TiSi (Cmcm) by r²SCAN => volumetric mass density 4.27 g/cc, signed distance to the hull of all other phases (positive above) -40 meV per atom, cohesive energy 5.47 eV per atom, density of states at the Fermi level 0.31 per eV per atom [expt.: TiSi (Pnma): density = 4.21 g/cm³ (X-ray)]
TlSbTe2 (R-3m) by r2SCAN+rVV10 => volumetric mass density 7.25 g/cc, cohesive energy 2.78 eV per atom [expt.: density = 7.26 g/cm³]